Simulation summary

Within optB88-vdW//r²SCAN+rVV10, the reaction O-[C5H13O2Si]* + HfCp2Me2 → O-Hf(C5H5)2Me* + [C5H13O2Si]Me (HfCp2Me2 = bis(cyclopentadienyl)dimethylhafnium) at a full inhibitor layer of trimethoxy(propyl)silane (bound by Si(nPr)(OMe)3 + H* → SiC5H13O2* + CH4O; 2.8 per nm²), less one molecule per cell, on amorphous SiO2 with 4.1 OH per nm² (1.45 nm² cell) (remark: not checked against measurements; one patch of a glass that a learned potential made; the slab has a lower form) is found to have a reaction energy (from the separated reactants to the adsorbed products) of -0.65 eV and a reaction energy (from the separated reactants to the separated products) of -0.41 eV.

Within r²SCAN+rVV10, the reaction MeSH → CH3S* + H* (MeSH = methanethiol) on clean molybdenum (110) surface (in-plane cell area 1.12 nm²) (remark: not checked against measurements) is found to have a reaction energy (from the separated reactants to the adsorbed products) of -3.54 eV.

Within rev-vdW-DF2, CH3NC(CH2)O* → CH3NC(CH)O* + H* on Ru(10-11) (remark: not checked against measurements) is found to have a reaction energy (each species adsorbed separately) of -0.14 eV.

Within rev-vdW-DF2, the reaction BHCl* → BH* + Cl* on Ir(111) (remark: not checked against measurements) is found to have a reaction energy (each species adsorbed separately) of -0.61 eV.

Within r²SCAN+rVV10//rev-vdW-DF2, the reaction cyclo[CH2CH2CH2CH2CH2CH]* → cyclo[CH2CH2CH2CH2CHCH]* + H* on Rh(211) (remark: not checked against measurements; the slab's lower magnetic state isn't used) is found to have a reaction energy (each species adsorbed separately) of -0.66 eV.